tetragonal CsF₂ (I4/mmm) | r²SCAN | mean phonon frequency (Cs) 62 cm-1 | mean phonon frequency (F) 167 cm-1